Computed values

Calculations on Zr2Ni6Rh in C2/m with r²SCAN yield a states at the Fermi level of 0.91 per eV per atom.
Calculations on Sc₂PtAs in Amm2 with r²SCAN yield a states at the Fermi level of 0.36 per eV per atom.
Calculations on Pd₁₄CuAg in Amm2 with r²SCAN yield a states at the Fermi level of 1.07 per eV per atom.
Calculations on BaSrCa₂Rh in P4/mmm with r²SCAN yield a states at the Fermi level of 0.66 per eV per atom.
With r²SCAN, we obtain for La2IrCu in Amm2 a states at the Fermi level of 0.83 per eV per atom.
With r²SCAN, we obtain for TaPd₂Au₆ in C2/m a states at the Fermi level of 0.58 per eV per atom.
With r²SCAN, we obtain for Ba₂RhCuZn₆ in Fm3̄m a states at the Fermi level of 0.30 per eV per atom.
With r²SCAN, we obtain for Mg4Ag2Au3 in C2/m a states at the Fermi level of 0.28 per eV per atom.